{"formula": "BaPtAl3", "sg": "I4mm", "xc": "anisotropic Eliashberg theory in r2SCAN", "superconducting temperature by anisotropic Eliashberg theory in r2SCAN [K]": 0.9}
{"formula": "MoH2", "sg": "Fm-3m", "xc": "r2SCAN, harmonic", "lowest optical phonon at Γ (negative if imaginary) by r2SCAN [cm⁻¹]": 1020, "highest phonon at Γ without the LO shift by r2SCAN [cm⁻¹]": 1327, "lowest phonon among the waves that double the cell (negative if imaginary) by r2SCAN [cm⁻¹]": 100, "most imaginary phonon (negative, or 0 if there is none) by r2SCAN [cm⁻¹]": 0, "top of the phonon spectrum by r2SCAN [cm⁻¹]": 1410, "mean phonon frequency by r2SCAN [cm⁻¹]": 867}